Calculated properties

With r2SCAN0, we obtain for BaV6O11 (P63/mmc) a net magnetic moment μ of 0.56 Bohr magnetons per atom. With DFT (PBEsol), we obtain for rock-salt YSb (Fm-3m) a C33 of 164 GPa, a C44 of 23.4 GPa and a C66 of 23.4 GPa.